formula; symmetry; case; theory; mean surface energy [J/m²]; mean tensile surface stress averaged over directions [N/m]
cubic AgCr2Te4; Fd-3m, no. 227; (110) slab, Te termination above Cr and, on the other side, AgCrTe2 termination above Te; r²SCAN+rVV10; 0.79; 0.7